First-principles data

According to HISS+SOC, CaZn2In (space group Fm-3m) has an electronic DOS in a window of about ±0.2 eV centered on the Fermi energy of 0.307 states/eV per atom.
At the HSE level, Sc2PSe (space group P4/mmm) (lattice parameters set to Sc2AsSe values) shows an electronic DOS in a window of about ±0.2 eV centered on the Fermi energy of 0.311 states/eV per atom and a mean carrier speed at the Fermi energy of 7.613 10⁵ m/s.
At the DFT-LDA level, TaZr3C2N2 (space group P-6m2) (on the lattice of TaNb3C2N2) shows an electronic DOS in a window of about ±0.2 eV centered on the Fermi energy of 0.344 states/eV per atom.
At the WC level, InNi3Ag2 (space group R-3m) shows an electronic DOS in a window of about ±0.2 eV centered on the Fermi energy of 0.821 states/eV per atom.
According to OFR2, Ta2NbC2 (space group R-3m) has an electronic DOS in a window of about ±0.2 eV centered on the Fermi energy of 0.319 states/eV per atom.
According to DFT-LDA, GaZnAu (space group P-62m) has an electronic DOS in a window of about ±0.2 eV centered on the Fermi energy of 0.297 states/eV per atom.
At the DFT-LDA level, Nb3HfP4 (space group Pm-3m) (remark: doubtful) shows an electronic DOS in a window of about ±0.2 eV centered on the Fermi energy of 0.738 states/eV per atom.
At the HSE level, NiRhZr6 (space group Pm-3) (lattice parameters set to Nb6RhNi values) shows an electronic DOS in a window of about ±0.2 eV centered on the Fermi energy of 0.738 states/eV per atom.
At the GGA-PBEsol level, GaAl3AsBi3 (space group P3m1) shows an electronic DOS in a window of about ±0.2 eV centered on the Fermi energy of 0.078 states/eV per atom, a modulus of rigidity (Hill average) of 22.77 GPa, a VRH Young's modulus of 58.77 GPa, a single-crystal elastic constant C11 of 77.79 GPa, a single-crystal elastic constant C12 of 34.88 GPa and a single-crystal elastic constant C13 of 24.03 GPa.
At the DFT-LDA level, Al3ZnSr2 (space group Cm) shows an electronic DOS in a window of about ±0.2 eV centered on the Fermi energy of 0.442 states/eV per atom.
At the GGA-PBEsol level, VMnF6 (space group R-3) shows an electronic DOS in a window of about ±0.2 eV centered on the Fermi energy of 0.840 states/eV per atom, a DOS spin polarization near EF of 100 % and a largest local spin magnetic moment μ_spin of 4.065 μ_B.
At the HSE12s level, MoNb2Sc (space group Immm) shows an electronic DOS in a window of about ±0.2 eV centered on the Fermi energy of 1.061 states/eV per atom and a mean carrier speed at the Fermi energy of 3.795 10⁵ m/s.
At the DFT-LDA level, Ta2AlC MAX phase (space group P63/mmc) (-3% biaxial strain in the (11-20) plane, other dimensions held) shows an electronic DOS in a window of about ±0.2 eV centered on the Fermi energy of 0.308 states/eV per atom.
At the r²SCAN level, PdYAs (space group P-6m2) shows an electronic DOS in a window of about ±0.2 eV centered on the Fermi energy of 0.349 states/eV per atom, a mean carrier speed at the Fermi energy of 4.897 10⁵ m/s, a Drude plasma energy ħω_p averaged over directions of 3.675 eV, an ωp (basal plane) of 3.628 eV, an unscreened plasma frequency along c of 3.768 eV and a directionally averaged resistivity–mean free path product of 21.74 10⁻¹⁶ Ω m².
At the WC level, Mn (space group R-3m) (under 5 GPa) shows an electronic DOS in a window of about ±0.2 eV centered on the Fermi energy of 1.369 states/eV per atom and a mean carrier speed at the Fermi energy of 2.983 10⁵ m/s.
At the rev-vdW-DF2 level, HfSn2Se6 (space group R-3) (+1.2% uniaxial strain along [11-20]) shows an electronic DOS in a window of about ±0.2 eV centered on the Fermi energy of 0.282 states/eV per atom, an E_strain of 0.985 meV atom⁻¹ and a longitudinal stress in uniaxial tension (+) or compression (−) of 0.821 GPa.
According to GGA-PBEsol, AlCuW2 (space group Pmmm) has an electronic DOS in a window of about ±0.2 eV centered on the Fermi energy of 0.473 states/eV per atom, a Drude plasma energy ħω_p averaged over directions of 5.643 eV and a directionally averaged resistivity–mean free path product of 9.892 10⁻¹⁶ Ω m².
According to GGA-PBEsol, ScYSi2 (space group Amm2) (lattice parameters set to YScGe2 values) has an electronic DOS in a window of about ±0.2 eV centered on the Fermi energy of 0.586 states/eV per atom and a mean carrier speed at the Fermi energy of 3.931 10⁵ m/s.
At the r²SCAN level, Nb2Ta2CN (space group P3m1) ((11-20) plane strained biaxially by -2%) shows an electronic DOS in a window of about ±0.2 eV centered on the Fermi energy of 0.358 states/eV per atom, an E_strain of 18.25 meV atom⁻¹ and an average in-plane stress (tensile positive) of -11.13 GPa.
At the GGA-PBEsol level, Al5N2As2Sb (space group R3m) shows an electronic DOS in a window of about ±0.2 eV centered on the Fermi energy of 0.261 states/eV per atom.
At the r2SCAN+rVV10 level, AgNi2V (space group P4/mmm) (lattice parameters set to VPd2Ag values) shows an electronic DOS in a window of about ±0.2 eV centered on the Fermi energy of 1.056 states/eV per atom and a mean carrier speed at the Fermi energy of 2.487 10⁵ m/s.
At the DFT-LDA level, PtPd2In (space group P4/mmm) shows an electronic DOS in a window of about ±0.2 eV centered on the Fermi energy of 0.792 states/eV per atom, a mean carrier speed at the Fermi energy of 3.718 10⁵ m/s, a modulus of rigidity (Hill average) of 61.41 GPa, a VRH Young's modulus of 167.8 GPa, a single-crystal elastic constant C11 of 259.1 GPa and a single-crystal elastic constant C12 of 179.9 GPa.
At the HSE level, BiFeLa3 (space group R3m) ((0001) plane strained biaxially by -2%) shows an electronic DOS in a window of about ±0.2 eV centered on the Fermi energy of 0.692 states/eV per atom, an E_strain of 8.441 meV atom⁻¹ and an average in-plane stress (tensile positive) of -2.402 GPa.
According to HSE, Zr6InGa (space group Pm-3) has an electronic DOS in a window of about ±0.2 eV centered on the Fermi energy of 0.905 states/eV per atom.